HSE run on Sr2ZrMnO6 (P4/mmm) (remark: not the ground state) finished: maximum spin magnetic moment on a single atom = 2.630 μB
DFT-LDA run on GeSi₂ (P3m1), phosphorus replacing silicon (site 1 of 8), 1 in 32 finished: substitution energy E_sub = 0.25 eV